DFT results

Compound; Space group; Case; Functional; Result
Al₄RhCaSi₂; P4/mmm; -; DFT (r2SCAN); "C11 169 GPa; C12 58.8 GPa; C13 62.3 GPa; C33 182 GPa; C44 65.4 GPa; C66 53.5 GPa"
Pd₂ThLu; Amm2; -; DFT (r2SCAN); "interband part of Im ε(ω) at a photon energy of 3 eV 9.9; interband part of Im ε(ω) at a photon energy of 5 eV 9.5"
Rb2SiSe2S; C2/m; -; r2SCAN + spin-orbit coupling; "magnitude of the valence-band spin splitting 0.00 meV; coefficient α of the SOC-induced valence-band spin splitting 0.00 eV Å; CB spin splitting 0.00 meV; spin-splitting parameter α of the conduction band 0.00 eV Å"
RuLaGeN; P4/nmm; -; DFT (r2SCAN); "unscreened Drude plasma energy 2.70 eV; smallest principal Drude plasma energy ħω_p 1.82 eV; lowest plasmon energy 1.49 eV; spectral width of the transmission window above the plasmon 0.00 eV; opaque-surface solar absorptance α_sol 58 %; light transmittance τ_v of a 10 nm layer 36 %"
UHg₃Se₂F₆; C2/m; -; r2SCAN+rVV10; net spin moment 0.0 μB per atom
MnNa₃H₇; Fmm2; -; r2SCAN shifted to the HSE06 gap; "refractive index at 589 nm for light polarized along a 1.82; b-axis refractive index at 589 nm 1.77; c-axis refractive index at 589 nm 1.80"
Zn₂P₄O₁₂·8H₂O; P1̄; -; DFT (r2SCAN); electron effective mass 0.51 mₑ
GdAgS2; P41212; 155Gd Mössbauer spectrum; DFT (r2SCAN); "gadolinium isomer shift δ_IS (rel. to source in SmPd₃ matrix) 0.53 mm/s; Gd quadrupole coupling constant -1.06 mm/s; EFG tensor eigenvalue V_zz for Gd -2.40 ×10²¹ V/m²; quadrupole asymmetry parameter for gadolinium 0.50"